## bare α-quartz SiO2(0001), closed by siloxane bridges, etch step (*O)3SiF + HF(g) + HF(g) → (*O)2SiF2 + *OH + HF(g) (HF breaking the Si-O back bond, with a second HF as the proton's relay; once the site has reacted with 1 HF), 1.44 nm² cell
r2SCAN+rVV10 results
Si–F distance of the newly created bond at the product geometry: 1.57 angstrom
O–H distance of the newly created bond at the product geometry: 0.96 angstrom

## Si0.5Ge0.5(100) fully covered by OH–Si–Ge–H dimers, with the adsorbates on alternating sides of the row, etch step (*Ge)2(*GeH)Si(OH) + HF(g) → (*Ge)(*GeH)SiF(OH) + *GeH (HF breaking the Si-Ge back bond), at the Si that starts bonded to O at 1.66, Ge at 2.38, Ge at 2.39 and Ge at 2.46 Å, whose 2.38 Å bond breaks, 1.22 nm² cell
r2SCAN+rVV10 results
remark: one random arrangement of the alloy
Si–F distance of the newly created bond at the product geometry: 1.61 angstrom
Ge–H distance of the newly created bond at the product geometry: 1.54 angstrom

## Cl-terminated Si(100)-(2×1), one Cl per dimer atom, etch step F(g) → F (on the site's own Si), with the surface's Si-Si (the named bond) parted (the first reaction of F• near the Si-Si back bond of (*Si)2SiCl2; once the site has reacted with 1 Cl2), 1.18 nm² cell
r2SCAN+rVV10 results
remark: includes the strain of a crowded layer; its electronic state is in doubt
equilibrium length of the newly formed Si-F bond in the optimized product structure: 1.60 angstrom